[r2SCAN+rVV10] PaGeTe [I4/mmm]: bulk modulus B_0 = 89 GPa
[r2SCAN meta-GGA] Al₃Mn₂Ge [C2], no spin: volume = 12.9 Å³/atom
[r2SCAN meta-GGA] Ag₂Zn₂ThSiO₁₂As₂ (1 1 0) surface [I4₁/acd]: surface energy σ = 0.86 J/m^2
[a photodiode's simulation (drift-diffusion, with HSE06's gap and carriers and r2SCAN+rVV10's spectrum)] SnCd₂SiAs₄ [I4̄], wavelength: 850, thickness: 800, diameter: 10, bias: 2.8, gap: HSE06, bands: hse06: photodiode cut-off frequency = 70.37 GHz, quantum efficiency η at λ = 850 nm = 94 %, bandwidth × quantum efficiency = 65.84 GHz, saturation photocurrent per unit area = 25996.3 A/cm²